Within r²SCAN+U, Sr2MnTc3O9 (Pnma, No. 62) is found to have a ΔEf of -2.3 eV atom⁻¹.
Within DFT-r2SCAN, Heusler Fe2VAl is found to have a volume of 11 A^3/atom.